iron oxide FeO (Immm), start: HSE06 by DFT (HSE06) → band gap of the HSE06 run from which G0W0 starts 2.02 eV